Computed values

formula  symmetry  case  theory  remark  highest optical phonon frequency at Γ [cm-1]
CuSbTe  Pnma, #62  -  r2SCAN  without LO-TO splitting  197
B4VZr2  Immm, #71  on the lattice of Ta2VB4  r2SCAN  without LO-TO splitting  1041
Be2Hg4Se5Te  Cm, #8  -4.5% biaxial strain in the (001) plane, other dimensions held  HSE06  without LO-TO splitting  566
Hg2Cd3S4Se  R3m  +3% biaxial strain in the (0001) plane  vdW-DF2  without LO-TO splitting  250
STi2  P-3m1, #164  -  PET-OMAD-S (machine-learned potential)  without LO-TO splitting  410
AgSrTe3Y  Cmcm, #63  -  r2SCAN  without LO-TO splitting  168
Ga3Mg2SiY6  I4mm, #107  -  MACE-MPA-0 (machine-learned potential)  without LO-TO splitting  212
NaSr2LaS4  P2/m  -  PET-OMAD-S (machine-learned potential)  without LO-TO splitting  263
TaWSe3Te  P3m1  -  r2SCAN+D3(BJ)  without LO-TO splitting  294
LiSc2NbO6  R3  +1.5% biaxial strain in the (0001) plane  r2SCAN  without LO-TO splitting  720
MgS2Te2Zn3  C2, #5  +0.8% uniaxial strain along [100]  PBEsol  without LO-TO splitting  349
Mg2Pt3As  R-3m  on the lattice of Mg2Ni3As  r2SCAN  without LO-TO splitting  446
PSc2Se  R3m, #160  -  PBEsol  without LO-TO splitting  356
MnTe4Ti  P-3m1, #164  +1.5% shear strain between [11-20] and [0001]  rVV10  without LO-TO splitting  258
Cu2In2Pd2TiZr  P-4m2, #115  -  SevenNet-0 (machine-learned potential)  without LO-TO splitting  200
Ga2Al2As2PSb  P2  -  GFN1-xTB (tight binding)  without LO-TO splitting  370
Ge2SeTe  R3m, #160  +3% uniaxial strain along [1-100]  LDA  without LO-TO splitting  208
BiGe2SbSe5  Cm, #8  -1% uniaxial strain along [100]  PBEsol  without LO-TO splitting  185
F6LiLuRb2  Fm-3m, #225  -  LDA  without LO-TO splitting  524
YAuOS  Cmme  -  PBEsol  without LO-TO splitting  498
CuAu-type copper indium telluride  -  -  PET-OMAD-S (machine-learned potential)  without LO-TO splitting  176
FeGaMn  I4mm, #107  -  r2SCAN  doubtful; without LO-TO splitting  252
RhGe2  I4/mcm  -  r2SCAN  without LO-TO splitting  271
Hf2RuTi2  R-3m, #166  -  HSE06  without LO-TO splitting  265
AlGa4InP6  P3m1, #156  -  GFN1-xTB (tight binding)  without LO-TO splitting  398
B3GaSb4  P3m1, #156  -  SevenNet-0 (machine-learned potential)  without LO-TO splitting  529
ClCs4I4Tl  I4, #79  +1.6% uniaxial strain along [100]  HSE06  without LO-TO splitting  102
Sn4O  Pm-3m  -  PBEsol  without LO-TO splitting  89
CuS2Sc  I-42d, #122  -  HSE06  without LO-TO splitting  361
CuRu2Ta  I-4m2, #119  -  MACE-MPA-0 (machine-learned potential)  without LO-TO splitting  201
Sc2SeTe  P6_3/mmc, #194  -  PBEsol  without LO-TO splitting  256
I6SrTh  R-3, #148  -  PBEsol  without LO-TO splitting  140